Computed values

Formula; Case; Theory; Remark; Φ_bare [eV]
bare Ta(110); ordered monolayer of the carboxylic acid C13H23F3O2 (R-COOH → RCOO* + ½ H2, R = 12,12,12-trifluorododecyl), 4.35 molecules per nm², 1 per cell; BEEF-vdW on rev-vdW-DF2 geometries; not checked against measurements; 5.01